Formula	Case	Theory	Result
gaseous Nb(OH)⁺	quartet, cation of: hydroxoniobium	ωB97X-D3(BJ)	q$_{Hirshfeld}$(Nb) 1.02 e; q$_{Hirshfeld}$(OH) -0.02 e; Hirshfeld ρ$_s$(Nb) 2.99; integrated spin density on the OH ligand (Hirshfeld partitioning) 0.01
gaseous Nb(NMe2)4	name: tetrakis(dimethylamido)niobium	ωB97X-D3(BJ)	q$_{Hirshfeld}$(Nb) 0.73 e; net Hirshfeld charge of each dimethylamido group -0.18 e; Hirshfeld ρ$_s$(Nb) 0.83; Hirshfeld spin population summed over the atoms of each NMe2 ligand 0.04
gaseous NbEtF4⁺	doublet, cation of: ethyltetrafluoroniobium	ωB97X-D3(BJ)	q$_{Hirshfeld}$(Nb) 1.28 e; Hirshfeld charge on the ethyl group 0.28 e; net charge on each F atom from Hirshfeld population analysis -0.14 e; Hirshfeld ρ$_s$(Nb) 0.16; Hirshfeld-integrated spin density on the ethyl moiety 0.77; unpaired spin population on each fluorine from Hirshfeld analysis 0.01
gaseous NbF5	name: niobium pentafluoride	ωB97X-D3(BJ)	q$_{Hirshfeld}$(Nb) 1.16 e; least positive Hirshfeld partial charge among the fluorine atoms -0.26 e; most positive Hirshfeld charge on a single F atom -0.22 e